DFT results

r2SCAN+U predicts that KV(HPO3)2 (space group #36) has a magnetic moment of 0.17 μB per atom. r2SCAN gives CeCdAsO (space group #129) a magnetic moment of 0.00 μB per atom.